The (111) surface of SrInBi2 [P4/mmm] was studied in r2SCAN+rVV10, where its work function equals 3.96 eV.

Within r²SCAN, the (110) face of FeGa4Tc3 [No. 123] is found to have a work function of 4.73 eV.

Within r²SCAN, the (121) face of Au3BaIn3 [No. 59] is found to have a work function of 3.64 eV.

The (061) face of Cu2Ga3Hf2 [No. 63] was studied in r²SCAN, where its work function equals 4.29 eV.

Within r²SCAN, the (10-10) surface of Cu4Al3 [R-3] is found to have a work function of 4.65 eV.

The (111) face of RuZn6 [No. 225] was studied in r²SCAN, where its work function equals 3.87 eV.

Within DFT-LDA, the (100) face of AuBaSn3 [No. 107] is found to have a work function of 3.92 eV.

Within r2SCAN+rVV10, the (10-1) face of CuNbTe2 [No. 11] is found to have a work function of 4.62 eV.

Within r²SCAN, the (01-15) surface of Mg3Ag4In [R-3m] is found to have a work function of 4.00 eV.

The (001) face of O6Sr5Y [No. 12] was studied in r²SCAN, where its work function equals 2.99 eV.

The (01-15) face of GaO2Pb [No. 166] was studied in r²SCAN, where its work function equals 3.51 eV.

The (121) face of MnNi4 [No. 87] was studied in r²SCAN, where its work function equals 4.75 eV.

The (21-31) face of NbO6Ti2 [No. 162] was studied in r²SCAN, where its work function equals 4.32 eV.

The (013) surface of TiV2Mo [Immm] was studied in r²SCAN, where its work function equals 3.79 eV.

Within r²SCAN, the (100) face of InRh2Y2 [No. 127] is found to have a work function of 3.71 eV.

Within r²SCAN, the (210) face of Nb3W [No. 225] is found to have a work function of 3.98 eV.

Within r²SCAN, the (114) face of AlMnPt2 [No. 139] is found to have a work function of 4.43 eV.

Within GGA-PBEsol, the (100) face of CoNb4Si [No. 124] (no spin) is found to have a work function of 4.33 eV.

The (0001) face of C2Ti2V [No. 166] was studied in r²SCAN, where its work function equals 3.94 eV.

Within r²SCAN, the (112) surface of LiSc4Pt3 [I4/mmm] is found to have a work function of 3.06 eV.

The (001) face of IrNiSi [No. 62] (no spin) was studied in r²SCAN, where its work function equals 4.90 eV.

Within GGA-PBEsol, the (111) surface of Tc5Si3 [I4/mcm] is found to have a work function of 4.70 eV.

Within r²SCAN, the (010) face of FeMn3 [No. 71] is found to have a work function of 4.46 eV.

The (221) face of BiNb3 [No. 223] was studied in r²SCAN, where its work function equals 3.78 eV.

Within r2SCAN+rVV10, the (110) face of Ba3Sn2 [No. 127] is found to have a work function of 2.33 eV.

The (011) face of AlGe2La2 [No. 71] was studied in r2SCAN+rVV10, where its work function equals 3.95 eV.

Within RPBE, the (01-1) surface of Pd13B2 [P-1] is found to have a work function of 4.40 eV.

The (021) face of GaIr2La2 [No. 64] was studied in r²SCAN, where its work function equals 2.41 eV.

Within r²SCAN, the (221) face of GeNb6Sb [No. 200] is found to have a work function of 3.79 eV.

The (201) face of NSb2Zr6 [No. 12] was studied in r²SCAN, where its work function equals 3.83 eV.

The (113) face of Ag2BaIn2 [No. 62] was studied in r²SCAN, where its work function equals 3.37 eV.

Within r²SCAN, the (001) face of CaRuSi [No. 129] is found to have a work function of 2.48 eV.